First-principles data

compound  symmetry  method  remark  result
trigonal NaBi12AlTe21  P3  r2SCAN+rVV10  -  energy above competing phases 62 meV/atom; states at Fermi level 0.48 per eV per atom
triclinic La12BiMg3Al5Se27  P1  DFT (r2SCAN)  -  energy above competing phases 22 meV/atom
tetragonal ScTi3Ni3Pt9  P4/mmm  DFT (r2SCAN)  -  energy above competing phases -17 meV/atom; states at Fermi level 0.32 per eV per atom
trigonal Sc6Al4B9  P-3m1  DFT (r2SCAN)  -  energy above competing phases 117 meV/atom; states at Fermi level 0.35 per eV per atom
orthorhombic Sn3O2F2  Pbcn  r2SCAN+rVV10  with spin-orbit coupling  energy above competing phases 41 meV/atom
Mg11Ga18S36  P1  DFT (r2SCAN)  -  energy above competing phases 50 meV/atom
monoclinic InGa2Te3  C2/m  r2SCAN+rVV10  -  energy above competing phases 33 meV/atom
orthorhombic Y3Bi5O8I4Br4  Cmm2  r2SCAN+rVV10  with spin-orbit coupling  energy above competing phases 44 meV/atom